{"compound": "amorphous InGaZnO_x (In/Ga/Zn molar ratio 1/2/1)", "system": "O atom (bonded to 3 Ga and 1 Zn; 3.17 Å from the defect) at an O vacancy (charge +2; the missing O was bonded to 1 In and 2 Ga; nearest metals In at 2.4 Å, Ga at 2.4 Å, Zn at 2.7 Å, Zn at 2.8 Å and Zn at 3.0 Å)", "method": "r2SCAN", "remark": "not checked against measurements; a learned potential made the glass; without the cell's charged background, about 0.2 eV higher per unit of positive charge; with the core hole its sign may differ", "initial-state O 1s binding-energy shift (relative to its element's mean in the defect-free film) [eV]": 0.17, "initial-state O 1s binding-energy shift (relative to the same atom without the defect) [eV]": -0.01}
{"compound": "amorphous In-Ga oxide (In:Ga = 3:1)", "system": "O atom (bonded to 4 In; 3.58 Å from the defect) at an O vacancy holding two H (charge +2; as one H on metal and a hydroxyl; the missing O was bonded to 4 In; nearest metals In at 2.2 Å, In at 2.2 Å, In at 2.2 Å, In at 2.7 Å and In at 3.8 Å)", "method": "r2SCAN", "remark": "not checked against measurements; a learned potential made the glass; without the cell's charged background, about 0.2 eV higher per unit of positive charge; with the core hole its sign may differ", "initial-state O 1s binding-energy shift (relative to its element's mean in the defect-free film) [eV]": 0.90, "initial-state O 1s binding-energy shift (relative to the same atom without the defect) [eV]": 0.40}
{"compound": "gaseous CH2Br2", "system": "name: dibromomethane", "method": "binary-encounter-Bethe (BEB) theory on Hartree-Fock orbitals with an ωB97M-V threshold", "remark": "this method missed its lab check", "peak total electron-impact ionization cross section [Å²]": 10.4}
{"compound": "bare C54-TiSi2(001)", "system": "surface Si atom (bonded to 2 Si and 4 Ti, and to Si of the adsorbate; 0.1 Å above the adsorbate-free surface's top heavy atom) beside intact adsorbed Si(OEt)4, coverage 0.64 per nm²", "method": "RPBE ΔSCF on r2SCAN+rVV10 geometries", "remark": "its lab check passed, but had no case like this; the thin slab distorts; the surface is metastable, as it has a lower form", "core-level Si 2p3/2 binding energy (from the Fermi level, calibrated to one measured line) [eV]": 99.16, "core-level Si 2p3/2 binding-energy shift (relative to the substrate's own line) [eV]": 0.08}